Computed values

MgTiO3 [R3m] by MACE-MPA-0 (machine-learned potential) → minimum optical phonon frequency ω_min at the Γ point (imaginary modes negative) -80.07 cm-1
NaCuMnO2 [Pnma] by PBE+U → E_form -1.20 eV per atom
AlB3As4 [Imm2] by PET-OMAD-S (machine-learned potential) (remark: doubtful: it includes the strain energy of another functional's geometry) → E_form 0.21 eV per atom
HgBeS2 [P4/mmm] by PET-OMAD-S (machine-learned potential) → isotropic shear modulus μ (Hill approximation) 37.73 GPa, Hill-averaged Young's modulus 99.61 GPa, elastic modulus C11 144.1 GPa, elastic modulus C12 64.75 GPa, elastic modulus C13 66.09 GPa, elastic modulus C33 148.9 GPa